ωB97M-V/SMD//B3LYP-D4 gives the AlN model cluster AlF2(H2O)-NHAl(OH)2(H2O) at the first transition state of its aluminum–nitrogen bond cleavage by HCl in aqueous medium (3 further explicit waters, etchant at 1 mol/L, its parts already together, a path on which the metal first binds the new group; at this point: Al-Cl forms and H transfer) a WBI of the Al–N bond to the leaving group of 0.45, an IAO partial charge of the central Al of 1.43 e, an IAO partial charge of the leaving nitrogen atom of -1.04 e and a Wiberg index for the partially formed Al-Cl bond of 0.44.